{"compound": "In(CH₃)₃·CH₃CH(CH₃)OH adduct preceding gas-phase protolysis to In(CH₃CH(CH₃)O)(CH₃)₂ and CH₄", "system": "calculated as a singlet", "method": "ωB97X-D3(BJ)", "S_rel (298 K, 1 bar, separated reactants as zero) [J/(mol K)]": -171.1, "Σq_Hirshfeld (atoms of reactant 1) [e]": -0.20}